First-principles data

When a sheet of BiNO4 in Aem2 (1 layer) is calculated with HSE06+D3, the calculated E_gap is 4.4 eV.
When a free-standing 2D crystal of MnSnSe4 (manganese tin selenide) in C2/m (2 monolayers) is calculated with v2-sregTM, the calculated E_gap is 0.0 eV.
We ran r2SCAN meta-GGA on Ag4C4N4Te3S in Pm and found that its calculated E_gap is 2.0 eV.
We ran SCAN on ZrTaNb9 in Cm and found that its calculated E_gap is 0.0 eV.
We ran HSE06 hybrid DFT on a (110)-oriented intermetallic NbMnIrAl surface in F-43m (8.6 Å thick film) (remark: doubtful) and found that its calculated E_gap is 0.4 eV.
When a (010)-oriented FeMnSc2CGe2 surface in Cm (5.5 Å thick film) is calculated with HSE06 hybrid DFT, the calculated E_gap is 0.0 eV.
We ran r2SCAN meta-GGA on intermetallic Ca4AuZn in P4/mmm and found that its calculated E_gap is 0.0 eV.
We ran HSE06 hybrid DFT on a (100)-oriented intermetallic Ca3PdZn8 surface in C2/m (8.7 Å thick film) and found that its calculated E_gap is 0.0 eV.
When the (100) surface of AuIn8 in I4/mmm (19.6 Å film) is calculated with HISS, the calculated E_gap is 0.0 eV.
When intermetallic Ca5Pd4Ag in P4/mmm is calculated with HISS, the calculated E_gap is 0.0 eV.
We ran r2SCAN meta-GGA on HgAsP in R3m and found that its calculated E_gap is 1.0 eV.
We ran r2SCANh on CsK3Li2Sb2 (cesium potassium lithium antimonide) in Pm and found that its calculated E_gap is 1.6 eV.
We ran HSE06 hybrid DFT on a (11-20)-oriented VHf2CN2 surface in P3m1 (7.9 Å thick film) and found that its calculated E_gap is 0.0 eV.
We ran HSE06 hybrid DFT on a (10-10)-oriented film of intermetallic YPt2Sn (~12 Å thick, outermost Pt replaced by Pd) and found that its calculated E_gap is 0.0 eV.
When a (001)-oriented intermetallic Fe2Pt2Pd5 surface in C2/m (7.8 Å thick film) is calculated with PBEsol+DMFT, the calculated E_gap is 0.0 eV.
We ran r2SCAN+SOC on the (10-10) surface of ZrTiSn in P-62m (6.4 Å film) and found that its calculated E_gap is 0.0 eV.
We ran HSE06 hybrid DFT on a (100) slab of BeAg2SnS4 (beryllium silver tin sulfide) in I-42m (5.2 Å thick film) and found that its calculated E_gap is 1.6 eV.
When a (001) slab of Hf2TiO6 (hafnium titanium oxide) in P42/mnm (4.7 Å thick film) is calculated with HSE06 hybrid DFT, the calculated E_gap is 3.4 eV.
We ran HSE12 on Cu4Cd3SnBi4 in P-43m and found that its calculated E_gap is 0.0 eV.
When Sn2Ge3Se4Te in Cm is calculated with HSE06 hybrid DFT, the calculated E_gap is 0.5 eV.
We ran HSE06 hybrid DFT on a (010)-oriented Ag5Te2Se surface in C2/c (13.4 Å thick film) and found that its calculated E_gap is 0.0 eV.
When the (100) surface of CaYZn4 in Immm (8.8 Å film) is calculated with HSE06 hybrid DFT, the calculated E_gap is 0.0 eV.
When CuAgAu2In2Al2Te8 in C2 is calculated with LC-ωPBE, the calculated E_gap is 5.3 eV.
When a (001)-oriented film of RhNbO4 (rhodium niobium oxide) (thickness: approx. 13 Å, indexing: ordered cell) is calculated with HISS+SOC, the calculated E_gap is 2.7 eV.